Simulation summary

[scalar-relativistic r2SCAN] isolated neutral Ti–Ir diatomic system, lowest electronic state found, the interaction energy over the bare nuclei's repulsion (remark: not checked against measurements): screening function (0.3 Å apart) = 0.117, screening function (0.35 Å apart) = 0.0911, screening function (0.4 Å apart) = 0.0712, screening function (0.45 Å apart) = 0.0561, screening function (0.5 Å apart) = 0.0449, screening function (0.6 Å apart) = 0.0296
[LAK ΔSCF on r2SCAN geometries] amorphous In-Ga-Zn oxide (In:Ga:Zn = 3:1:2), O atom (neighbours Ga at 1.85 Å (which has 4 O), Zn at 2.06 Å (4 O), In at 2.08 Å (5 O)), defect-free, quenched sample 6 (remark: not checked against measurements; a learned potential made the glass): core-level O 1s binding-energy shift (relative to its element's mean in the defect-free film) = 0.33 eV
[scalar-relativistic LDA] isolated neutral Ne–Fe diatomic system, lowest electronic state found, spin-unrestricted (remark: unlike r2SCAN's): net number of unpaired spins (0.25 Å apart) = 0.00, net number of unpaired spins (1.3 Å apart) = 2
[one-shot HSE06 on r2SCAN+rVV10 orbitals and geometries] freestanding (111) film of orthorhombic TiO₂ (brookite, space group Pbca) with a thickness of 2 cation layers, indexed on a 9.2 × 5.4 × 5.1 Å cell, bare (remark: not checked against measurements; one-shot gaps come out too wide in this compound; the k-mesh can miss a band edge): electron affinity (from the bulk band edge, face with the higher vacuum level) = 3.86 eV, electron affinity (from the bulk band edge, face with the lower vacuum level) = 3.75 eV
[r2SCAN on r2SCAN+rVV10 geometries] (2×1)-reconstructed Si(100) surface with each dimer atom capped by one Cl, C atom (in CH2O2; bonded to H and 2 O, and to Si of the surface) of reacted HCOOH (inserted into a surface Si-Si bond), coverage 0.85 per nm² (remark: other products may be lower): Bader charge of C (ground state) = 0.44 e, Bader charge of C (with the core hole, counting its charge) = -0.28 e, adsorbate's gain of Bader electrons with the core hole (which overstates the charge transfer) = 0.40
[binary-encounter-Bethe (BEB) theory on Hartree-Fock orbitals with an ωB97M-V threshold] gaseous SiMe3Br, name: bromotrimethylsilane (remark: not checked against measurements): electron-impact ionization rate coefficient (Maxwellian electrons, kT = 2 eV) = 3.9e-16 m³/s, electron-impact ionization rate coefficient (Maxwellian electrons, kT = 3 eV) = 3.3e-15 m³/s, electron-impact ionization rate coefficient (Maxwellian electrons, kT = 5 eV) = 2.2e-14 m³/s, electron-impact ionization rate coefficient (Maxwellian electrons, kT = 10 eV) = 1.1e-13 m³/s
[RPBE//r2SCAN+rVV10] pristine Cu(111), reaction EtOH → OEt* + H* (by O-H scission; EtOH = ethanol), 0.88 nm² cell (remark: r2SCAN+rVV10 missed its lab check on barriers): activation barrier (from the adsorbed state) = 1.33 eV, transition-state energy (relative to the separated reactants) = 1.54 eV
[DD-RSH-CAM] sinoite (disilicon dinitride oxide), P incorporated on the N sublattice (P_N): distance from the P atom to its nearest neighbour, Si (charge -2) = 2.09 Å, displacement of the P atom from the lattice site (charge -2) = 2.27 Å
[ωB97M-V/SMD//B3LYP-D4] the fourth intermediate in the aqueous cleavage of the Si-N bond of Si(NH2)3-NHSi(CH3)3 (a cluster model of SiCN) by water (helped by H3PO4), 3 further explicit waters, etchant at 1 mol/L, associative path; at this point: adduct: Si-N Wiberg bond order (bond to the leaving group) = 0.71, intrinsic atomic orbital charge on the central Si = 1.72 e, intrinsic atomic orbital charge on the leaving N = -1.18 e
[ωB97M-V//r2SCAN+rVV10] m-HfO₂(1̄11), clean surface, reaction Hf* + 4 Hacac(g) → Hf vacancy holding 4 H + Hf(acac)4(g) at a top Hf atom (originally bonded to 6 O), 1.31 nm² cell (remark: r2SCAN+rVV10 missed its lab check on which materials etch): overall reaction energy per atom removed = -2.66 eV
[transition-state theory on HSE06-D3(BJ)//r2SCAN+rVV10] amorphous Al₂O₃ with 7.2 OH/nm², ethanethiol adsorbed, 1.11 nm² cell, gas at 10 Pa (remark: not checked against measurements; one patch of a glass that a learned potential made; the slab has a lower form): log10 of the equilibrium fractional coverage by the intact molecule, ignoring reactions (250 °C) = -5.2
[optB88-vdW//rev-vdW-DF2] the reaction CH3CH2CH3* → CH3CHCH3* + H* on Al-terminated γ-TiAl(110) (remark: the same calculation in rev-vdW-DF2 missed its lab check): activation barrier from the adsorbed reactant = 1.53 eV, energy of the transition state relative to the gas-phase reactant = 1.21 eV
[transition-state theory on optB88-vdW//r2SCAN+rVV10] methylated amorphous SiO₂ as a model for SiOCH, with 2.8 Si–CH₃ nm⁻² and 1.4 OH nm⁻², reaction O-H* + SiH(NMe2)3 → O-Si(NMe2)3* + H2 (SiH(NMe2)3 = tris(dimethylamino)silane), 1.45 nm² cell, gas at 10 Pa (remark: r2SCAN+rVV10 missed its lab check on sticking probabilities; one patch of a glass that a learned potential made; the slab may have a lower form; with estimated vibrations): log10 of the rate constant of the reaction from the adsorbed state in s⁻¹ (250 °C) = -5.3
[r2SCAN] amorphous In-Ga-Zn oxide (In:Ga:Zn = 2:2:1), O atom (bonded to 3 In and 1 Ga at 1.96 to 2.22 Å), defect-free, quenched sample 7 (remark: such values missed their lab check; a learned potential made the glass; the sign means little, as η is near 1): quadrupole coupling C_Q of ¹⁷O = 1.95 MHz, field-gradient asymmetry η = 0.96
[PBEsol] polar orthorhombic Hf₀.₅Zr₀.₅O₂ (space group 29) with cation-site Mg at 6.25% and compensating O vacancies on 3.12% of the O sublattice, stress-free, one quasi-random Hf15Zr15Mg2O62 cell, uniform polarization reversal with oxygen crossing the cation planes, through Pbcm (remark: the same calculation in r2SCAN+rVV10 missed its lab check; real films switch at far lower fields): intrinsic coercive field from the path's steepest slope (forward) = 20.5 MV/cm, intrinsic coercive field from the path's steepest slope (backward) = 14.9 MV/cm
[B2GP-PLYP-D3(BJ)//ωB97X-D3(BJ)] gas-phase electron-impact dissociative ionization e + Ru(C₂H₄)(CO)₂ → Ru(C₂H₄)(CO)⁺ + CO + 2e (remark: not checked against measurements): thermochemical threshold energy at 0 K = 9.25 eV
[ωB97M-V//ωB97X-D3(BJ)] gas-phase dissociative ionization e⁻ + SiCl3(NEtMe) → SiCl2(NEtMe) + Cl⁺ + 2 e⁻ (remark: not checked against measurements): thermochemical threshold energy at 0 K = 17.80 eV
[PBEsol] TiO₂ in the rutile structure with Si occupying 1 of the Ti sites in 8 formula units, (110) film clamped to the lattice of IrO2, space group Cm, the ideal rutile cell's axes a ≤ b, single domain at 0 K and fixed strain (remark: the same calculation in r2SCAN+rVV10 missed its lab check; for one orientation of the dopants; the cell is polar, so this may be a frozen ferroelectric's response; undoped rutile TiO2 comes out much too soft): permittivity between fields of ±1 MV/cm (normal to the film) = 60.9, polarization induced by 1 MV/cm (normal to the film, in the stiffer sense) = 5.29 μC/cm², energy density stored at 1 MV/cm (normal to the film, in the stiffer sense) = 2.62 J/cm³
[harmonic transition-state theory on rev-vdW-DF2] MoI₂(ads) → MoI(ads) + I(ads) on the Mo(110) surface (remark: this method missed its lab check on barriers; a bond is so stretched that an adsorbate may be little more than its pieces): log10 of the forward rate constant in s⁻¹ (200 °C) = 7.6, log10 of the forward rate constant in s⁻¹ (300 °C) = 8.4, log10 of the forward rate constant in s⁻¹ (400 °C) = 8.9
[PBE0-D3(BJ)//ωB97X-D3(BJ)] gaseous CrO3, name: chromium trioxide (remark: the double hybrid and the other functionals disagree): adiabatic ionization energy = 11.32 eV
[r2SCAN] gallium zinc oxide (amorphous, 2 Ga per 1 Zn), Ga atom (neighbours O at 1.84, 1.85, 1.88 and 1.90 Å; nearest metal Ga at 3.19 Å; 4.5 Å from the defect) at an O vacancy (charge +1; the missing O was bonded to 2 Ga and 1 Zn; nearest metals Ga at 1.5 Å, Zn at 2.3 Å, Ga at 2.4 Å, Ga at 3.0 Å and Ga at 3.1 Å) (remark: not checked against measurements; a learned potential made the glass; this method's Ga and In couplings were 30 to 70% too small in two measured radicals; the isotropic part lacks core polarization; this form is never the stable one in HSE06): isotropic ⁶⁹Ga hyperfine coupling = 63.2 MHz, principal ⁶⁹Ga hyperfine value (smallest in size) = 60.3 MHz, principal ⁶⁹Ga hyperfine value (middle in size) = 60.5 MHz, principal ⁶⁹Ga hyperfine value (largest in size) = 68.8 MHz
[ωB97X-D3(BJ)] gaseous Hf(SiMe3)(OMe)3⁻, doublet, anion of: trimethoxo(trimethylsilyl)hafnium (remark: the ion is at best metastable): largest O-Hf-Si angle = 146 degrees
[rev-vdW-DF2//r2SCAN+rVV10] pristine Ru(0001), inhibitor layer of acetone (bound by acetone → C3H5O* + ½ H2), 1.57 nm² cell (remark: r2SCAN+rVV10 missed its lab check on layers' densities and losses): reaction energy per added molecule (from 0 to 0.6 per nm²) = -1.09 eV, reaction energy per added molecule (from 0.6 to 1.3 per nm²) = -1.08 eV, reaction energy per added molecule (from 1.3 to 1.9 per nm²) = -0.92 eV, reaction energy per added molecule (from 1.9 to 2.5 per nm²) = -0.94 eV, reaction energy per added molecule (from 2.5 to 3.8 per nm²) = -0.86 eV, reaction energy per added molecule (from 3.8 to 4.4 per nm²) = -0.50 eV
[HSE06] β-silicon nitride, As incorporated on the N sublattice (As_N), on the N site with 3 Si neighbours at a mean 1.73 Å, net spin 0 μB at charge +2 and 1 μB at charge +1 (remark: one charge is never the lowest (negative U); such values missed their lab check): relaxation energy (charge +2, from the geometry of charge +1) = 1.26 eV, Huang Rhys factor (charge +2, from the geometry of charge +1) = 29, effective phonon energy (charge +2, along the +2/+1 configuration coordinate) = 39 meV, relaxation energy (charge +1, from the geometry of charge +2) = 1.83 eV, Huang Rhys factor (charge +1, from the geometry of charge +2) = 71, effective phonon energy (charge +1, along the +2/+1 configuration coordinate) = 23 meV